DFT results

[r2SCAN+rVV10] one Sr atom on free-standing pristine monolayer 1T-PtSe2, at the transition state for passing through: perpendicular distance from the mid-plane of the sheet = 0.00 Å, q_Bader(Sr) = 1.42 e, Hirshfeld magnetic moment of Sr = 0.00 Bohr magnetons, total magnetization = 0 Bohr magnetons, closest Sr–Pt distance = 2.76 Å, closest Sr–Se distance = 2.96 Å